DFT results

[PW6B95-D3(BJ)//ωB97X-D3(BJ)] gaseous Ni(CH2CHCH2)Br: ET − ES = 27.5 kJ mol⁻¹
[r2SCAN-D4//ωB97X-D3(BJ)] gaseous Ru(CH3N(CH3)NH)Cl3 (remark: a ground state's spin is unsure): ET − ES = -11.5 kJ mol⁻¹
[ωB97M-V//ωB97X-D3(BJ)] gaseous MoH2(EtCp)(HCOO): ET − ES = 1.2 kJ mol⁻¹
[PW6B95-D3(BJ)//ωB97X-D3(BJ)] gaseous Pt(N(CH3)2)F5 (remark: spin-contaminated; a species has a lower, rearranged form; strong spin-orbit coupling is left out): ET − ES = 18.9 kJ mol⁻¹